compound	case	theory	remark	H-F ICOHP (avg.), added H attached to 1 F [eV]	mean ICOBI per H–F bond, added H with 1 F neighbors
GaN(101̄0):F,H (one F per top Ga, one H per top N) + 1.0 HF nm⁻²	periodic surface cell, 0.99 nm² in area	r²SCAN+rVV10	from a provisional projection	-9.23	0.65